Formula  Case  Theory  Remark  Result
pre-reactive complex for gas-phase ligand exchange between MoBr4 and SiH(CH3)3 to form MoHBr3 and SiBr(CH3)3  triplet  ωB97X-D3(BJ)  -  r_Si–Br (bond formed during the reaction) 3.67 Å; MBO of the Si–Br bond that forms in the reaction 0.02
amorphous InGaZnO4 (cooled at 270 K/ps)  O atom (of a hydroxyl; neighbours Ga at 2.06 Å (which has 5 O), Zn at 2.14 Å (5 O), In at 2.17 Å (6 O); H at 0.964 Å; 0.96 Å from the defect) at interstitial H (charge +1; as a hydroxyl; nearest metals Ga at 2.3 Å, In at 2.5 Å, Ga at 2.5 Å, Zn at 2.6 Å and Ga at 2.7 Å)  r²SCAN with a full core hole  such values missed their lab check; a learned potential made the glass  O K-edge absorption onset shift relative to the same atom without the defect 1.87 eV; O K-edge XAS centroid shift vs. the same atom in the defect-free structure 1.19 eV